{"compound": "orthorhombic Nb2O2(SO4)3", "space_group": "Pna2_1, No. 33", "system": "H interstitial, at the allowed chemical potentials that minimize its formation energy", "method": "r2SCAN with HSE06 band edges", "energy of defect formation with the Fermi level at the gap centre [eV]": -0.36}
{"compound": "rhombohedral MgZnSeS", "space_group": "R3m, No. 160", "system": "(10-14)-oriented surface, terminated by Mg over SeS, from the bulk band edges", "method": "DFT-HSE06", "E_vac − E_VBM [eV]": 6.03}